Computed values

1. Sr2Bi2O5 (space group P21/c), neutral Bi-on-Sr antisite, 36-atom cell, from the pure elements: DFT-PBEsol formation energy 5.22 eV
2. HfGeO4 (space group C2/c), In substituting for Hf, 1 in 4: DFT (LDA) theoretical widest gap near the Fermi level 3.469 eV, theoretical gap between filled and empty levels 0.000 eV
3. Sc2TeSe (space group P6_3/mmc), S_Te center, substitution level 1/8: OFR2 density of states within about 0.4 eV of the Fermi level 0.504 states/eV per atom
4. SrGe2I6, nanosheet: DFT (LDA) electron affinity 3.95 eV
5. ZrSnSe4 (space group Cmc2_1), nanosheet, 1L: r2SCAN+D3(BJ) hole mass (harmonic mean over directions) 0.478 m_e
6. Fe2P2O7 (space group C2/m), Si_P center, substitution level 1/6: DFT-r2SCAN (remark: doubtful: the cells may differ in a second way, such as a distortion that only some of them made, so their differences needn't come from the stated change) theoretical widest gap near the Fermi level 1.028 eV, theoretical gap between filled and empty levels 0.000 eV
7. Cd3Zn3S2Te2Se2 (space group Pm): DFT-PBEsol theoretical band gap 0.30 eV
8. Zn5S2SeTe2 (space group Cm), (010) slab, t_film = 8.1 Å: HSE12 electron affinity 3.06 eV
9. Ta2Nb (space group I4/mmm): HISS+SOC theoretical band gap 0.00 eV
10. KCuCl2, (11-20) film, about 10 Å thick (on the ordered crystal's own axes), with Na for the outermost K: HISS theoretical smallest direct gap 5.478 eV
11. Ti2Pd2GaBi (space group I-42d), (110) slab, t_film = 8.6 Å: optB86b-vdW work function 4.22 eV
12. TaNb2W2Mo (space group Amm2), (010) slab, t_film = 9.0 Å: DFT-PBEsol work function 4.67 eV
13. Ni3Cu (space group P4/mmm), (110) slab, t_film = 3.5 Å: mBEEF work function 4.83 eV
14. La8Ru3Pt2 (space group P-1), neutral Pt_Ru center (6-fold site), 26 atoms/cell: optB88-vdW density of states within about 0.4 eV of the Fermi level 0.726 states/eV per atom
15. CrIn2Se4 (space group Imma), neutral Cr_In center (6-fold site), 28 atoms/cell: PBEsol+DMFT largest lasting moment of a d shell in the paramagnet 3.856 μB, largest instantaneous moment of a d shell 3.995 μB
16. ScZrPSe (space group R3m), (11-20) slab, t_film = 9.2 Å: DFT-r2SCAN work function 3.44 eV